ZrPtS4 (zirconium platinum sulfide) [P2/m, monoclinic] / PBE+D3(BJ) / volume 19.6 Å³/atom